Calculated properties

At the r2SCAN+rVV10 level, MgGeF6·6H2O [P21/c, No. 14] shows a minimum oxygen–hydrogen bond distance d_min of 0.97 angstrom, a minimum hydrogen–fluorine bond distance d_min of 1.75 angstrom, a minimum germanium–fluorine bond distance d_min of 1.80 angstrom and a minimum magnesium–oxygen bond distance d_min of 2.04 angstrom.
According to r2SCAN meta-GGA, the Pa-Ru compound PaRu3 [Pm-3m, No. 221] has a real part ε_1 of the complex permittivity for 633 nm light of -14 and an ε″(633 nm) of 25.
At the r2SCAN meta-GGA level, AsGeNi [Pmn21, No. 31] (remark: metallic, and in good metals electrons carry most of the heat) shows a bulk-to-shear modulus ratio of 1.64, a longitudinal sound velocity of 5.50 km/s, a transverse speed of sound of 3.19 km/s, an average speed of sound of 3.54 km/s, a Debye temperature of 422 K and an amorphous limit of the lattice thermal conductivity of 1.1 W/(m K).
At the r2SCAN meta-GGA level, the scandium iron antimonide Sc6FeSb2 [P-62m, No. 189] shows a fractional change in magnetic moment per fractional change in volume of 1.71 and an inverse volume compressibility of 74.1 GPa.
According to r2SCAN meta-GGA, Cs2TeOF4 [Cmcm] has a band gap pressure coefficient of -6.0 meV/GPa, a calculated slope of E_g versus the natural logarithm of volume of 0.12 eV, a calculated logarithmic volume derivative of the minimum direct bandgap of 0.17 eV and an inverse volume compressibility of 19.6 GPa.
According to r2SCAN+rVV10, As2BiLa4Te [P2/m, No. 10] has a shear elastic modulus of 37.2 GPa, an E-modulus of 93.5 GPa, a Poisson's ratio of 0.26, a density of 6.74 g cm⁻³, an inverse volume compressibility of 64.4 GPa and a universal anisotropy index A^U of 1.4.
According to r2SCAN+U shifted to the HSE06 gap, the iron scandium titanium oxide FeSc2TiO6 [P1, No. 1] has a static index of refraction (electronic only) of 2.18, an electronic dielectric constant of 4.77, a refractive index at a wavelength of 589 nm of 2.28, a long-wavelength refractive-index anisotropy of 0.065, a birefringence (λ = 589 nm) of 0.074 and a threshold energy for direct absorption of 1 per micrometer of 2.64 eV.
At the r2SCAN meta-GGA level, the Sc-Ir-Zn compound ScIr4Zn8 [I4/mmm, No. 139] shows an average Bader charge of Sc of 1.66 e, an average Bader charge of Ir of -1.07 e and an average Bader charge of Zn of 0.33 e.
At the HSE06 hybrid DFT level, the yttrium scandium sulfide YSc4S6 [Cmcm, No. 63] shows a calculated bandgap energy of 0.00 eV.
At the r2SCAN meta-GGA level, Sc2W4Si5 [Ibam] shows an atomic volume of 15.2 A^3/atom.
According to r2SCAN meta-GGA, the Sc-Fe-Au compound Sc4FeAu3 [P4/mmm, No. 123] has a minimum scandium–iron bond distance d_min of 2.81 angstrom and a minimum scandium–gold bond distance d_min of 2.91 angstrom.
According to r2SCAN+U, CoO5Te2 [Pbcn, No. 60] has a bulk-to-shear modulus ratio of 2.00, a longitudinal sound velocity of 4.54 km/s, a transverse speed of sound of 2.49 km/s, an average speed of sound of 2.77 km/s, a Debye temperature of 337 K and an amorphous limit of the lattice thermal conductivity of 0.88 W/(m K).